Task: estimate the binary-encounter-Bethe (BEB) theory on G0W0 levels//ωB97X-D3(BJ) result for gaseous SnBr3I (name: tribromoiodotin) (remark: this method missed its lab check).
Answer: peak total electron-impact ionization cross section 21.5 Å²

Q: What does binary-encounter-Bethe (BEB) theory on G0W0 levels//ωB97X-D3(BJ) give for gaseous VH(vinyl)3 (name: hydridotrivinylvanadium) (remark: not checked against measurements)?
A: The peak total electron-impact ionization cross section is 21.1 Å² and the electron energy at the peak of the ionization cross section is 72 eV.

Task: estimate the binary-encounter-Bethe (BEB) theory on G0W0 levels//ωB97X-D3(BJ) result for gaseous RuH(PF3)4 (name: hydridotetrakis(trifluorophosphine)ruthenium) (remark: not checked against measurements).
Answer: peak total electron-impact ionization cross section 29.1 Å² and electron energy at the peak of the ionization cross section 104 eV

Task: estimate the binary-encounter-Bethe (BEB) theory on G0W0 levels//ωB97X-D3(BJ) result for gaseous OsBr2 (name: osmium dibromide) (remark: not checked against measurements).
Answer: peak total electron-impact ionization cross section 14.4 Å² and electron energy at the peak of the ionization cross section 63 eV

Task: estimate the binary-encounter-Bethe (BEB) theory on G0W0 levels//ωB97X-D3(BJ) result for gaseous SeO (name: selenium monoxide) (remark: this method missed its lab check).
Answer: peak total electron-impact ionization cross section 5.32 Å²

Task: estimate the binary-encounter-Bethe (BEB) theory on G0W0 levels//ωB97X-D3(BJ) result for gaseous SbO2Cl (name: chlorodioxoantimony) (remark: this method missed its lab check).
Answer: peak total electron-impact ionization cross section 10.1 Å²

Q: What does binary-encounter-Bethe (BEB) theory on G0W0 levels//ωB97X-D3(BJ) give for gaseous RhH(CO)4 (name: tetracarbonylhydridorhodium) (remark: not checked against measurements)?
A: The peak total electron-impact ionization cross section is 18.0 Å² and the electron energy at the peak of the ionization cross section is 89 eV.

Q: What does binary-encounter-Bethe (BEB) theory on G0W0 levels//ωB97X-D3(BJ) give for gaseous HO2 (name: hydroperoxyl radical) (remark: this method missed its lab check)?
A: The peak total electron-impact ionization cross section is 3.58 Å².

Task: estimate the binary-encounter-Bethe (BEB) theory on G0W0 levels//ωB97X-D3(BJ) result for gaseous InMe2(NHtBu) (name: (tert-butylamido)dimethylindium) (remark: this method missed its lab check).
Answer: peak total electron-impact ionization cross section 26.0 Å²

Task: estimate the binary-encounter-Bethe (BEB) theory on G0W0 levels//ωB97X-D3(BJ) result for gaseous ZnMeF (name: fluoro(methyl)zinc) (remark: this method missed its lab check).
Answer: peak total electron-impact ionization cross section 7.29 Å²

Task: estimate the binary-encounter-Bethe (BEB) theory on G0W0 levels//ωB97X-D3(BJ) result for gaseous Ru(CO)(PF3) (name: carbonyl(trifluorophosphine)ruthenium) (remark: not checked against measurements; a ground state's spin is unsure).
Answer: peak total electron-impact ionization cross section 16.3 Å² and electron energy at the peak of the ionization cross section 89 eV

Q: What does binary-encounter-Bethe (BEB) theory on G0W0 levels//ωB97X-D3(BJ) give for gaseous Re(O)Me (name: methyloxorhenium) (remark: not checked against measurements)?
A: The peak total electron-impact ionization cross section is 11.0 Å² and the electron energy at the peak of the ionization cross section is 72 eV.

Task: estimate the binary-encounter-Bethe (BEB) theory on G0W0 levels//ωB97X-D3(BJ) result for gaseous Mo(EtCp) (name: (ethylcyclopentadienyl)molybdenum) (remark: not checked against measurements).
Answer: peak total electron-impact ionization cross section 26.1 Å² and electron energy at the peak of the ionization cross section 66 eV

Q: What does binary-encounter-Bethe (BEB) theory on G0W0 levels//ωB97X-D3(BJ) give for gaseous Fe(OH)2 (name: dihydroxoiron) (remark: not checked against measurements)?
A: The peak total electron-impact ionization cross section is 8.08 Å² and the electron energy at the peak of the ionization cross section is 98 eV.

Task: estimate the binary-encounter-Bethe (BEB) theory on G0W0 levels//ωB97X-D3(BJ) result for gaseous O3 (name: ozone) (remark: this method missed its lab check; spin-contaminated).
Answer: peak total electron-impact ionization cross section 4.44 Å²

Task: estimate the binary-encounter-Bethe (BEB) theory on Hartree-Fock orbitals with an ωB97M-V threshold result for gaseous H3PO3 (name: phosphonic acid) (remark: this method missed its lab check).
Answer: peak total electron-impact ionization cross section 7.62 Å²